Relaxed structures from a DFT study of these cases:
- bulk tetragonal (P4mm) PbZr0.5Ti0.5O3; ordered alloy, stress-free
- bulk cubic perovskite LaNiO3; stress-free
- a shorted capacitor of tetragonal (P4mm) PbZr0.5Ti0.5O3 (001) between LaO-ended LaNiO3(001) electrodes; 17 cation planes thick, ending in (Zr,Ti)O2, ordered alloy, cubic perovskite LaNiO3 strained to fit the film, abrupt single-domain model

They can include metastable forms, forms that only their symmetry keeps from distorting, and reference structures, such as a clean host or a free molecule. Many lattices were held, and may come from another functional. Learned potentials proposed many of the starting structures, and made any amorphous part.

A periodic stack of film and electrode (8 La, 6 Ni, 72 O, 16 Pb, 9 Ti and 9 Zr atoms), relaxed in r2SCAN+rVV10 with its third lattice vector free:
120
Lattice="5.6398 0 0 0 5.6398 0 0 0 49.0549" pbc="T T T"
Pb 0 0 0.044
Pb 2.82 2.82 0.044
O 1.36 1.46 1.679
O 4.28 1.46 1.679
O 1.36 4.18 1.679
O 4.28 4.18 1.679
Zr 2.82 0 1.924
Ti 0 2.82 2.007
O 0 2.82 3.794
O 2.82 0 3.945
Pb 0 0 4.245
Pb 2.82 2.82 4.245
O 1.362 1.458 5.88
O 4.278 1.458 5.88
O 1.362 4.181 5.88
O 4.278 4.181 5.88
Zr 2.82 0 6.12
Ti 0 2.82 6.211
O 0 2.82 7.995
O 2.82 0 8.143
Pb 0 0 8.446
Pb 2.82 2.82 8.446
O 1.362 1.458 10.081
O 4.278 1.458 10.081
O 1.362 4.181 10.081
O 4.278 4.181 10.081
Zr 2.82 0 10.319
Ti 0 2.82 10.412
O 0 2.82 12.197
O 2.82 0 12.343
Pb 0 0 12.647
Pb 2.82 2.82 12.647
O 1.362 1.458 14.283
O 4.278 1.458 14.283
O 1.362 4.181 14.283
O 4.278 4.181 14.283
Zr 2.82 0 14.521
Ti 0 2.82 14.615
O 0 2.82 16.399
O 2.82 0 16.545
Pb 0 0 16.849
Pb 2.82 2.82 16.849
O 1.362 1.458 18.485
O 4.278 1.458 18.485
O 1.362 4.181 18.485
O 4.278 4.181 18.485
Zr 2.82 0 18.723
Ti 0 2.82 18.817
O 0 2.82 20.601
O 2.82 0 20.747
Pb 0 0 21.051
Pb 2.82 2.82 21.051
O 1.362 1.458 22.686
O 4.278 1.458 22.686
O 1.362 4.181 22.686
O 4.278 4.181 22.686
Zr 2.82 0 22.924
Ti 0 2.82 23.019
O 0 2.82 24.802
O 2.82 0 24.949
Pb 0 0 25.255
Pb 2.82 2.82 25.255
O 1.359 1.461 26.891
O 4.281 1.461 26.891
O 1.359 4.179 26.891
O 4.281 4.179 26.891
Zr 2.82 0 27.126
Ti 0 2.82 27.225
O 0 2.82 29.014
O 2.82 0 29.145
Pb 0 0 29.466
Pb 2.82 2.82 29.466
O 1.36 1.46 31.121
O 4.28 1.46 31.121
O 1.36 4.179 31.121
O 4.28 4.179 31.121
Zr 2.82 0 31.337
Ti 0 2.82 31.414
O 0 2.82 33.193
O 2.82 0 33.308
La 0 0 33.881
La 2.82 2.82 33.881
O 1.4 1.42 35.229
O 4.24 1.42 35.229
O 1.4 4.22 35.229
O 4.24 4.22 35.229
Ni 2.82 0 35.311
Ni 0 2.82 35.324
O 2.82 0 37.196
O 0 2.82 37.223
La 0 0 37.499
La 2.82 2.82 37.499
Ni 2.82 0 39.105
O 1.411 1.409 39.083
O 4.229 1.409 39.083
Ni 0 2.82 39.111
O 1.411 4.231 39.083
O 4.229 4.231 39.083
O 2.82 0 40.993
O 0 2.82 40.997
La 0 0 41.11
La 2.82 2.82 41.11
Ni 2.82 0 42.845
O 1.411 1.409 42.837
O 4.229 1.409 42.837
O 1.411 4.231 42.837
O 4.229 4.231 42.837
Ni 0 2.82 42.856
La 0 0 44.748
O 2.82 0 44.68
O 0 2.82 44.679
La 2.82 2.82 44.748
O 1.37 1.45 46.496
O 4.27 1.45 46.496
O 1.37 4.19 46.496
O 4.27 4.19 46.496
Zr 2.82 0 46.801
Ti 0 2.82 46.809
O 0 2.82 48.619
O 2.82 0 48.813
